Calculated properties

Within HSE06, Fe on Si's site in 3C-SiC (space group F-43m) (3C polytype, charge 0, spin 2, about C3v symmetry, nucleus: Si with 4 C at 1.88 to 1.89 Å, 3.07 Å from the atom with the most spin, mean of 3 alike) (remark: may be spin-contaminated) is found to have a Voronoi spin population of the atom of 0.010 electrons, an atomic s spin population ρs (PAW sphere) of 0.002 electrons, a PAW-sphere p spin population of the atom of 0.001 electrons and a d-orbital spin population in the atom's PAW sphere of 0.003 electrons. Magnesium on the hafnium site adjacent to titanium on the hafnium site in monoclinic hafnium oxide (space group P2_1/c) (charge -1, spin 1/2, about C1 symmetry, nucleus: Ti with 7 O at 1.78 to 2.40 Å, part of the defect, 4.2 Å from the atom with the most spin) was studied in DD-PBE0 on HSE06 geometries (remark: this charge is never the stable one), where its Voronoi spin population of the atom equals 0.000 electrons. Within r2SCAN on HSE06 geometries, niobium on the zirconium site adjacent to strontium on the zirconium site in monoclinic zirconia (space group P2_1/c) (charge 0, spin 1/2, about C1 symmetry, nucleus: Nb with 7 O at 1.83 to 2.30 Å, part of the defect, 3.92 Å from the atom with the most spin) (remark: this charge is never the stable one) is found to have a Voronoi spin population of the atom of 0.000 electrons. Sulfur on a lattice site adjacent to zinc on a lattice site in silicon-I (charge +1, spin 1/2, about Cs symmetry, nucleus: Zn with 3 Si at 2.34 to 2.41 Å and 1 S at 2.59 Å, part of the defect, 2.41 Å from the atom with the most spin) was studied in DD-PBE0 on HSE06 geometries (remark: probably depends on the cell's size), where its Voronoi spin population of the atom equals 0.095 electrons.